| Formula | Symmetry | Case | Functional | Remark | Specific surface energy [J m⁻²] |
|---|---|---|---|---|---|
| MgPt5Si | P4/mmm | (112) surface | r²SCAN | - | 1.70 |
| (12-32) rhombohedral Al6LiSi surface | R-3m | - | r²SCAN+rVV10 | - | 1.01 |
| (110) monoclinic Ga3V11TiSi surface | Cm | - | GGA-PBEsol | - | 2.46 |
| (331) cubic AlIn7Sb8 surface | F-43m | - | r²SCAN+rVV10 | may be polar | 0.69 |
| (0001) rhombohedral Th3O4S surface | R-3m | - | r²SCAN+rVV10 | - | 1.22 |
| Ag2ZnTiSe4 | I-42m | (105) surface | r²SCAN | - | 0.38 |
| tetragonal lithium magnesium orthosilicate (Li2MgSiO4) | I-4 | (112) facet | r²SCAN | - | 1.41 |
| (0001) rhombohedral Bi2PbSe4 surface | R-3m | - | r²SCAN+rVV10 | - | 0.15 |
| (11-20) CuPt-ordered Ga2AsP surface | R3m | - | r²SCAN+rVV10 | - | 0.93 |
| (31-2) monoclinic NbTi4N5 surface | C2/m | - | r²SCAN | - | 1.41 |
| (221) cubic Tc2WNb surface | Fm-3m | - | r²SCAN | - | 3.02 |
| (100) orthorhombic PbZnCs2 surface | Cmcm | - | r²SCAN | - | 0.15 |
| Ga2Al4O9 | P-3c1 | (11-22) surface | r²SCAN | - | 1.89 |
| Zn2CoMn9N12 | P3m1 | (01-11) surface | r²SCAN | - | 1.23 |
| TbPoF | P213 | (221) surface | r²SCAN | - | 0.46 |
| KSbP2S6 | P1 | (100) surface | r²SCAN | - | 0.09 |